First-principles data

formula & symmetry & system & functional & ²³Na quadrupolar coupling constant CQ [MHz] & ∫(ρ↑ − ρ↓) dV over the atom's Voronoi cell [electrons] \\
\hline
MgO (magnesium monoxide) & - & N_O–Na_Mg complex, charge -1, spin 1/2, about C4v symmetry, nucleus: Na with 5 O at 2.19 to 2.22 Å and 1 N at 2.21 Å, part of the defect, 2.21 Å from the atom with the most spin & PBEsol on HSE06 geometries & 1.24 & 0.031 \\
diamond cubic Si & Fd-3m & Au on Si's site next to interstitial Na, charge -1, spin 1/2, about C1 symmetry, nucleus: Na with 9 Si at 2.52 to 2.78 Å and 1 Au at 2.57 Å, part of the defect, 2.77 Å from the atom with the most spin & r2SCAN on HSE06 geometries & -3.02 & 0.014 \\